Formula & Symmetry & Theory & Remark & Enthalpy of mixing ΔH_mix from the Immm end members Rb2PdO2 and K2PdO2 [meV atom⁻¹] \\
\hline
KRbPdO2 & C2/m & HSE06 & doubtful: it includes the strain energy of another functional's geometry & 4.613 \\